DFT results

When Al3FeMnPt [No. 139] is calculated with r²SCAN (remark: doubtful), the formation energy per atom is -0.48 eV atom⁻¹. We ran r²SCAN+D3(BJ) on a sheet of Nb2Mo2O11 [R-3m] (1 layer) and found that its ionization energy is 9.06 eV. When Pd4Sb4Sr3 [No. 47] is calculated with HSE12, the mean density of states in a window of roughly ±0.4 eV centred on E_F is 0.220 states/eV per atom. We ran MACE-MPA-0 (machine-learned potential) on a silicon dopant on an antimony site in Ca3InNSb2 [No. 71] (1 of 10 replaced) and found that its energy of substitution is 1.85 eV. When Fe11Si5 [No. 221] is calculated with GGA-PBEsol, the a is 5.502 angstrom. We ran HSE on AuMnZn2 [No. 119] and found that its mean density of states in a window of roughly ±0.2 eV centred on E_F is 0.273 states/eV per atom, its spin polarization near E_F is -19.13 % and its maximum local spin moment is 4.353 μ_B. When a (001)-oriented film of Nb3Ti3Zr (around 15 Å in thickness, indices relative to the ordered structure's axes, outermost Zr exchanged for Ta) is calculated with HSE12s, the computed band gap is 0.00 eV. When a zinc dopant on a germanium site in Al4GePt3Sr2 [No. 115] (1 of 4 replaced) is calculated with HSE (remark: doubtful), the energy of substitution is 0.14 eV. When a neutral scandium-site vacancy (3-fold site) in P3Sc4Te [No. 194] (48 atoms/cell) is calculated with MVS, the mean density of states in a window of roughly ±0.4 eV centred on E_F is 0.200 states/eV per atom. When a zirconium dopant on a bismuth site in BiO2Y2 [No. 139] (1 of 5 replaced) is calculated with r²SCAN, the mean dopant-site bond length (CN = 20) is 3.717 angstrom and the ΔV_atom/V_atom is 4.570 %. We ran r²SCAN on the (100) surface of Pt3Cu4 [I4/mmm] (5.5 Å film) and found that its mean density of states in a window of roughly ±0.2 eV centred on E_F is 0.681 states/eV per atom. When AlIn2GaP3Sb [Pm] is calculated with GGA-PBEsol, the empirical-model Hv is 5.197 GPa, the longitudinal acoustic velocity (polycrystalline average) is 4.979 km/s, the transverse wave speed c_T in a polycrystalline solid is 2.756 km/s and the Debye temperature derived from elastic moduli is 313.5 K.